- GaInS₂ (space group P6̄m2): PBE+D4 lowest optical phonon at the zone centre (negative if imaginary) 40.99 cm⁻¹
- FeSe (space group P63/mmc), at 3 GPa: PBEsol lowest optical phonon at the zone centre (negative if imaginary) 132.3 cm⁻¹
- Ni2PCl (space group P-4m2), +1% biaxial strain in the (001) plane: PBE lowest optical phonon at the zone centre (negative if imaginary) 111.7 cm⁻¹
- molybdenum(IV) sulfide (MoS₂), nanosheet, under an in-plane biaxial strain of +4%: REBO (force field) lowest optical phonon at the zone centre (negative if imaginary) 277.8 cm⁻¹
- A15 AuZr₃: PBE lowest optical phonon at the zone centre (negative if imaginary) 85.13 cm⁻¹
- WMoO4 (space group P-3m1): PET-MAD-S 1.6+D3(BJ) (machine-learned potential) lowest optical phonon at the zone centre (negative if imaginary) 16.15 cm⁻¹
- Al5As4Sb (space group R3m): GFN1-xTB (tight binding) lowest optical phonon at the zone centre (negative if imaginary) -25.94 cm⁻¹
- MgO₆Ti₂Zn (space group C2/c): SevenNet-l3i5 (machine-learned potential) lowest optical phonon at the zone centre (negative if imaginary) 79.23 cm⁻¹
- O₆PbSrZr₂ (space group Amm2): MACE-MPA-0 (machine-learned potential) lowest optical phonon at the zone centre (negative if imaginary) -48.78 cm⁻¹
- CuAu-ordered copper indium disulfide, ε_[100] = +1%, uniaxial: PET-OMAD-S (machine-learned potential) lowest optical phonon at the zone centre (negative if imaginary) 61.05 cm⁻¹
- MgO₂Zn (space group P4/mmm), +2% uniaxial deformation along [100], cell otherwise fixed: PET-OMAD-S (machine-learned potential) lowest optical phonon at the zone centre (negative if imaginary) 175.0 cm⁻¹
- CuAu-ordered AlGaN₂ (space group P4̄m2), (001) in-plane biaxial strain of +1%: r2SCAN+D3(BJ) lowest optical phonon at the zone centre (negative if imaginary) 266.9 cm⁻¹
- S₆Ti₂Zr (space group P3̄m1): PBE+D3(BJ) lowest optical phonon at the zone centre (negative if imaginary) 34.77 cm⁻¹
- CdAl2SnO6 (space group P-6m2): LDA lowest optical phonon at the zone centre (negative if imaginary) -235.9 cm⁻¹
- thorium hexaboride (ThB₆) (space group Pm3̄m), (001) in-plane biaxial strain of +1.6%: PBEsol lowest optical phonon at the zone centre (negative if imaginary) 163.6 cm⁻¹
- AlN₅Sc₄ (space group C2/m): PBE lowest optical phonon at the zone centre (negative if imaginary) 190.0 cm⁻¹
- AlGaInSb₃ (space group P3m1): PBEsol lowest optical phonon at the zone centre (negative if imaginary) 32.73 cm⁻¹
- N₂NbV (space group Pmm2): PBE lowest optical phonon at the zone centre (negative if imaginary) 255.3 cm⁻¹
- MnNi₄ (space group I4/mmm): PET-OMat-S (machine-learned potential) lowest optical phonon at the zone centre (negative if imaginary) 127.7 cm⁻¹
- Ge₃Si₅ (space group Amm2): LDA lowest optical phonon at the zone centre (negative if imaginary) 78.61 cm⁻¹
- C₂O₈SiW (space group Pm): PET-OMat-S (machine-learned potential) lowest optical phonon at the zone centre (negative if imaginary) -638.7 cm⁻¹
- AsGaInP (space group R3m): PBEsol lowest optical phonon at the zone centre (negative if imaginary) 53.75 cm⁻¹
- orthorhombic InS (space group Pnnm), +3% shear strain between [100] and [001]: SevenNet-0 (machine-learned potential) (remark: doubtful: it relaxed to a cell whose proportions differ from the given one's by over 8%) lowest optical phonon at the zone centre (negative if imaginary) 27.70 cm⁻¹
- SiSn (space group R3̄m), +2% equibiaxial strain in (112̄0), other strain components zero: GFN1-xTB (tight binding) lowest optical phonon at the zone centre (negative if imaginary) 45.10 cm⁻¹
- SnGeSeTe (space group Pmm2): PBEsol lowest optical phonon at the zone centre (negative if imaginary) 29.20 cm⁻¹
- AuC₂FeO₆ (space group R3̄): MACE-MPA-0 (machine-learned potential) (remark: not the ground state; doubtful: it relaxed to a cell whose proportions differ from the given one's by over 8%) lowest optical phonon at the zone centre (negative if imaginary) 47.29 cm⁻¹
- KO₂Sc (space group R3̄m): PBE lowest optical phonon at the zone centre (negative if imaginary) 119.4 cm⁻¹
- O₆PbTi₂Zr (space group P4/mmm): MACE-MPA-0 (machine-learned potential) lowest optical phonon at the zone centre (negative if imaginary) -227.3 cm⁻¹
- Hg₂Te₃Zn (space group Imm2), +1.5% equibiaxial strain in (010), other strain components zero: PET-OMAD-S+D3(BJ) (machine-learned potential) lowest optical phonon at the zone centre (negative if imaginary) 18.47 cm⁻¹
- CdS₂Zn (space group P3m1), (0001) in-plane biaxial strain of +3%: PBE lowest optical phonon at the zone centre (negative if imaginary) 38.14 cm⁻¹
- CLi (space group Immm), (010) in-plane biaxial strain of +3%: PBEsol lowest optical phonon at the zone centre (negative if imaginary) 252.9 cm⁻¹, mean electronic relative permittivity 3.309, long-wavelength refractive index (mean over directions) 1.819
- As₄BaMg₄Sr (space group P3̄m1): PBE lowest optical phonon at the zone centre (negative if imaginary) 56.46 cm⁻¹